Simulation summary

We ran r²SCAN+U on tetragonal Mg(VO)₂(PO₄)₂·4H₂O in I4/m and found that its net magnetic moment is 0.07 μB/atom. We ran r²SCAN+U on NaBi2MnO6 in R3 and found that its net magnetic moment is 0.20 μB/atom. When orthorhombic Sr₁₀Fe₁₀O₂₇ in Pmm2 is calculated with r²SCAN+U, the net magnetic moment is 0.14 μB/atom. We ran r2SCAN on tetragonal Zr₂MnSi₂ in P4/mbm and found that its net magnetic moment is 0.54 μB/atom. When tetragonal FrRb₂PdF₅ in P4/mbm is calculated with r2SCAN, the net magnetic moment is 0.00 μB/atom. We ran r2SCAN on cubic YbRu in Pm3̄m and found that its net magnetic moment is 0.00 μB/atom. When triclinic BiCoVO₅ in P1̄ is calculated with r²SCAN+U, the net magnetic moment is 0.00 μB/atom. We ran r²SCAN+U+rVV10 on CsTiSn2Cl8 in P-1 and found that its net magnetic moment is 0.08 μB/atom. When Mn11Ta4O21 in P-3c1 is calculated with r²SCAN+U, the net magnetic moment is 0.00 μB/atom. We ran r2SCAN on trigonal BaPdRuO₆ in P312 and found that its net magnetic moment is 0.22 μB/atom. We ran r²SCAN+rVV10 on trigonal ordered NbTe₁.₅S₀.₅ in P3m1 and found that its net magnetic moment is 0.27 μB/atom. We ran r²SCAN+rVV10 on triclinic C₂₆H₂₀Mn₂N₄O₁₂P₂ in P1̄ and found that its net magnetic moment is 0.00 μB/atom. We ran r²SCAN+rVV10 on monoclinic Ba₂N₂I in C2/c and found that its net magnetic moment is 0.00 μB/atom. When orthorhombic WCo₂Ir in Ama2 is calculated with r2SCAN, the net magnetic moment is 0.00 μB/atom. We ran r²SCAN+U on Mn8O10Cl3 in P1 and found that its net magnetic moment is 0.00 μB/atom. We ran r2SCAN on Hf4Co3Ni in R-3m and found that its net magnetic moment is 0.25 μB/atom. We ran r²SCAN+U on Na5Mo2F13 in C2/m and found that its net magnetic moment is 0.00 μB/atom. When monoclinic Ca₂BiCrO₆ in P2₁/m is calculated with r²SCAN+U, the net magnetic moment is 0.00 μB/atom. We ran r²SCAN+U on orthorhombic La₃CoO₆ in Cmc2₁ and found that its net magnetic moment is 0.40 μB/atom. When Co2Zn in P-3m1 is calculated with r2SCAN, the net magnetic moment is 0.00 μB/atom. We ran r²SCAN+U on tetragonal BaCr₄Sb₂O₁₂ in I4/m and found that its net magnetic moment is 0.00 μB/atom. When tetragonal UNi₂Si₂ in I4/mmm is calculated with r2SCAN, the net magnetic moment is 0.00 μB/atom. We ran r²SCAN+U on monoclinic Li₄MnPdO₆ in C2 and found that its net magnetic moment is 0.25 μB/atom. When BaAg2IrF8 in P2/m is calculated with r2SCAN, the net magnetic moment is 0.00 μB/atom. We ran r2SCAN on monoclinic Sc₄AgAl in C2/m and found that its net magnetic moment is 0.49 μB/atom. When Na3MnRh2Se6 in C2/m is calculated with r2SCAN, the net magnetic moment is 0.33 μB/atom. We ran r²SCAN+U on orthorhombic Ti₃O₄ in Fmm2 and found that its net magnetic moment is 0.00 μB/atom. When monoclinic LiEuB₃S₆ in Cc is calculated with r2SCAN, the net magnetic moment is 0.64 μB/atom. When tetragonal Tl₂WBr₆ in I4/m is calculated with r²SCAN+U+rVV10, the net magnetic moment is 0.00 μB/atom. When Na6BiF12 in P-1 is calculated with r2SCAN, the net magnetic moment is 0.05 μB/atom. When C18H28CuF2N4O6 in P-1 is calculated with r²SCAN+rVV10, the net magnetic moment is 0.02 μB/atom. We ran r2SCAN on tetragonal MoCrIr₆ in P4/mmm and found that its net magnetic moment is 0.28 μB/atom.